Crystal, System, Functional, Remark, Result
the reaction C2H5* + O* → C2H4* + OH* on Rh(100), -, harmonic transition-state theory on rev-vdW-DF2, "this method missed its lab check on barriers; a lower path, on which other bonds change too, may exist", "log10 of the forward rate coefficient in s⁻¹ per surface site at 200 °C, for unit coverages of the reactants 5.8; log10 of the forward rate coefficient in s⁻¹ per surface site at 300 °C, for unit coverages of the reactants 6.9; log10 of the forward rate coefficient in s⁻¹ per surface site at 400 °C, for unit coverages of the reactants 7.7; lg(k_rev/s⁻¹) at 300 °C, site-normalised, unit coverages 3.6"
the reaction CH3CCH* → CH3CC* + H* on Al/Ru-terminated RuAl(110), -, harmonic transition-state theory on optB88-vdW//rev-vdW-DF2, the same calculation in rev-vdW-DF2 missed its lab check on barriers, "log10 of the forward rate coefficient in s⁻¹ at 200 °C 4.2; log10 of the forward rate coefficient in s⁻¹ at 300 °C 6.0; log10 of the forward rate coefficient in s⁻¹ at 400 °C 7.4; lg(k_rev/s⁻¹) at 300 °C, site-normalised, unit coverages 7.3; log10 of the reactive sticking probability at 300 °C 0.0"
elementary step Ir(cyclo[C(CH2)CHCHCHCH])(COD)* → Ir(COD)* + cyclo[C(CH2)CHCHCHCH]* over Ir(111), "cod: 1,5-cyclooctadiene", harmonic transition-state theory on RPBE//rev-vdW-DF2, "an adsorbate's ring lies on the surface, and has nearly left its metal", log10 of the forward rate coefficient in s⁻¹ at 200 °C 9.9; log10 of the forward rate coefficient in s⁻¹ at 300 °C 10.6; log10 of the forward rate coefficient in s⁻¹ at 400 °C 11.0
"O atom transfer from adsorbed CH3C(O)CHC(CH2)O to the Al-terminated NiAl(100) surface, leaving CH3CCHC(CH2)O*", -, harmonic transition-state theory on r²SCAN+rVV10//rev-vdW-DF2, the same calculation in rev-vdW-DF2 missed its lab check on barriers, "log10 of the forward rate coefficient in s⁻¹ at 200 °C 8.1; log10 of the forward rate coefficient in s⁻¹ at 300 °C 9.0; log10 of the forward rate coefficient in s⁻¹ at 400 °C 9.7; lg(k_rev/s⁻¹) at 300 °C, site-normalised, unit coverages 5.8"
decomposition of adsorbed SiF2I2 to adsorbed SiF2I and adsorbed I on the silicon-terminated (10-11) face of hexagonal MoSi2, -, harmonic transition-state theory on rev-vdW-DF2, this method missed its lab check on barriers, log10 of the forward rate coefficient in s⁻¹ at 200 °C 8.6; log10 of the forward rate coefficient in s⁻¹ at 300 °C 9.3; log10 of the forward rate coefficient in s⁻¹ at 400 °C 9.7; log10 of the reactive sticking probability at 300 °C -3.4
reaction H2* + I* → HI* + H* on Al/Cu-terminated θ-CuAl2(101), -, harmonic transition-state theory on RPBE//rev-vdW-DF2, -, "log10 of the forward rate coefficient in s⁻¹ per surface site at 200 °C, for unit coverages of the reactants -3.5; log10 of the forward rate coefficient in s⁻¹ per surface site at 300 °C, for unit coverages of the reactants -1.2; log10 of the forward rate coefficient in s⁻¹ per surface site at 400 °C, for unit coverages of the reactants 0.4; lg(k_rev/s⁻¹) at 300 °C, site-normalised, unit coverages 12.1"
N2H4* → 2 NH2* step on Mo(110) bearing an adlayer of 1.7 C6H6/nm², lateral cell area: 1.75 nm², harmonic transition-state theory on RPBE//rev-vdW-DF2, -, "log10 of the forward rate coefficient in s⁻¹ at 200 °C 11.6; log10 of the forward rate coefficient in s⁻¹ at 300 °C 11.9; log10 of the forward rate coefficient in s⁻¹ at 400 °C 12.2; lg(k_rev/s⁻¹) at 300 °C, site-normalised, unit coverages -11.1"
reaction CH3OH* → CH3* + OH* on Ru(0001) precovered with 2.9 tmm per nm², "1.02 nm² cell, tmm: trimethylenemethane", harmonic transition-state theory on r²SCAN+rVV10//rev-vdW-DF2, "the same calculation in rev-vdW-DF2 missed its lab check on clean surfaces' barriers; a lower path, on which other bonds change too, may exist; only an estimate, as no saddle converged", "log10 of the forward rate coefficient in s⁻¹ at 200 °C -7.9; log10 of the forward rate coefficient in s⁻¹ at 300 °C -4.7; log10 of the forward rate coefficient in s⁻¹ at 400 °C -2.4; lg(k_rev/s⁻¹) at 300 °C, site-normalised, unit coverages -10.8; log10 of the reactive sticking coefficient at 300 °C, neglecting site blocking by the layer -17.1"
reaction HfI4* + SiI3* → HfI3* + SiI4* on Si-terminated HfSi(210) (axes b < c < a), -, harmonic transition-state theory on rev-vdW-DF2, "this method missed its lab check on barriers; an adsorbate has partly split; close to its periodic image, so may depend on the cell's size; the barrier may be too low, as DFT didn't follow the whole path; a much lower path may exist", "log10 of the forward rate coefficient in s⁻¹ per surface site at 200 °C, for unit coverages of the reactants -2.2; log10 of the forward rate coefficient in s⁻¹ per surface site at 300 °C, for unit coverages of the reactants 0.3; log10 of the forward rate coefficient in s⁻¹ per surface site at 400 °C, for unit coverages of the reactants 2.0"
the reaction chd* → cyclo[CH2CHCHCHCHCH]* + H* on Si/Ti-terminated Ti5Si3(0001), "chd: 1,3-cyclohexadiene", harmonic transition-state theory on RPBE//rev-vdW-DF2, the program warned about an electronic state, "log10 of the forward rate coefficient in s⁻¹ at 200 °C 7.0; log10 of the forward rate coefficient in s⁻¹ at 300 °C 8.2; log10 of the forward rate coefficient in s⁻¹ at 400 °C 9.1; lg(k_rev/s⁻¹) at 300 °C, site-normalised, unit coverages -0.2; log10 of the reactive sticking probability at 300 °C -2.7"
the reaction HfCp2Cl* → HfCpCl* + (Cp)* on Hf/N-terminated HfN(100), -, harmonic transition-state theory on RPBE//rev-vdW-DF2, -, "log10 of the forward rate coefficient in s⁻¹ at 200 °C 12.4; log10 of the forward rate coefficient in s⁻¹ at 300 °C 12.5; log10 of the forward rate coefficient in s⁻¹ at 400 °C 12.6; lg(k_rev/s⁻¹) at 300 °C, site-normalised, unit coverages 6.0"
the reaction AlH3(N(CH3)3)* → AlH2(N(CH3)3)* + H* on Al-terminated Al3Ti(110) precovered with 3.6 CH3CH(CH3)O per nm², 1.4 nm² cell, harmonic transition-state theory on optB88-vdW//rev-vdW-DF2, "the same calculation in rev-vdW-DF2 missed its lab check on clean surfaces' barriers; the layer rearranges into a higher form than its reference, and a lower one may exist; may be too fast, as any rise to the separated fragments isn't counted", "log10 of the forward rate coefficient in s⁻¹ at 200 °C 13.0; log10 of the forward rate coefficient in s⁻¹ at 300 °C 13.1; log10 of the forward rate coefficient in s⁻¹ at 400 °C 13.1; log10 of the reactive sticking coefficient at 300 °C, neglecting site blocking by the layer -0.1"
reaction Sc(MeCp)* → Sc* + (MeCp)* on Sc/Si-terminated ScSi(010) (axes c < a < b), -, harmonic transition-state theory on optB88-vdW//rev-vdW-DF2, the same calculation in rev-vdW-DF2 missed its lab check on barriers; the saddle has no imaginary mode on a rigid slab; DFT didn't follow the whole path, "log10 of the forward rate coefficient in s⁻¹ at 200 °C 1.1; log10 of the forward rate coefficient in s⁻¹ at 300 °C 3.0; log10 of the forward rate coefficient in s⁻¹ at 400 °C 4.3; lg(k_rev/s⁻¹) at 300 °C, site-normalised, unit coverages 9.1"
the reaction Al(acac)Cl* → Al(acac)* + Cl* on Al-terminated Ni2Al3(10-11), acac: acetylacetonate, harmonic transition-state theory on rev-vdW-DF2, this method missed its lab check on barriers; the saddle has no imaginary mode on a rigid slab, "log10 of the forward rate coefficient in s⁻¹ at 200 °C 6.1; log10 of the forward rate coefficient in s⁻¹ at 300 °C 7.2; log10 of the forward rate coefficient in s⁻¹ at 400 °C 8.0; lg(k_rev/s⁻¹) at 300 °C, site-normalised, unit coverages 8.6"
dissociation of adsorbed CCHCH2CHCCHCO into adsorbed CCHCH2CHCCHC and O on Pt(111), -, harmonic transition-state theory on RPBE//rev-vdW-DF2, -, "log10 of the forward rate coefficient in s⁻¹ at 200 °C -18.9; log10 of the forward rate coefficient in s⁻¹ at 300 °C -13.4; log10 of the forward rate coefficient in s⁻¹ at 400 °C -9.5; lg(k_rev/s⁻¹) at 300 °C, site-normalised, unit coverages 0.3"
the reaction Ni(Me-amd)2* + O* → Ni(Me-amd)* + CH3NC(CH3)(O)NCH3* on Ni(111), "Me-amd: N,N'-dimethylacetamidinate", harmonic transition-state theory on optB88-vdW//rev-vdW-DF2, "the same calculation in rev-vdW-DF2 missed its lab check on barriers; only an estimate, as no saddle converged", "log10 of the forward rate coefficient in s⁻¹ per surface site at 200 °C, for unit coverages of the reactants -14.7; log10 of the forward rate coefficient in s⁻¹ per surface site at 300 °C, for unit coverages of the reactants -9.8; log10 of the forward rate coefficient in s⁻¹ per surface site at 400 °C, for unit coverages of the reactants -6.3; lg(k_rev/s⁻¹) at 300 °C, site-normalised, unit coverages 1.5"